According to hybrid DFT (HSE06), CsCuMoS4 (space group I-4, No. 82) has a calculated energy gap of 2.17 eV.
At the DFT (r2SCAN) level, the Ti3Hg2B4 (0001) surface (space group P-3m1, No. 164) shows a work function φ of 4.66 eV.
At the DFT (r2SCAN) level, Dy3Pt7Ge4 (space group C2/m, No. 12) shows a cell volume per atom of 17.7 Å³ per atom.
At the DFT (r2SCAN) level, K2MgBeP2 (space group Ibam, No. 72) shows an E_f of -0.62 eV/atom.
At the r²SCAN+rVV10 level, Sc5Bi3 (space group P6_3/mcm, No. 193) (remark: the magnetic order is undecided) shows a net magnetization of 0.18 Bohr magnetons per atom.
At the DFT (r2SCAN) level, Co2AlTe (space group I4/mmm, No. 139) shows a ρ_calc of 6.65 g/cm3, an energy above the convex hull of competing phases of 161 meV per atom, a cohesive energy per atom of 4.00 eV/atom and a N(EF) of 0.37 per eV per atom.
According to r²SCAN+rVV10, CsZr2AlSiTe2 (space group I-4m2, No. 119) has a Wulff-averaged surface energy of 0.65 J m⁻², a percentage area of the main crystallographic form in the equilibrium habit of 52 %, a flatness of the Wulff construction of 2.41, an elongation ratio of the Wulff shape of 1, a sphericity (Wulff construction) of 0.81 and an energy of formation of a 5 nm nanocrystal of -0.738 eV/atom.
At the r²SCAN+rVV10 level, the La4LuON4 (31-2) surface (space group C2/m, No. 12) shows a surface energy σ of 1.02 J m⁻².